DFT results

rVV10 gives C10H22MnN4O16P4 (space group P-1) (at 5 GPa) (remark: without LO-TO splitting) a top zone-centre optical mode of 3466 cm⁻¹.
r2SCAN gives AlCo3Mo2 (space group P4/mmm) a formation enthalpy of -0.1 eV atom⁻¹.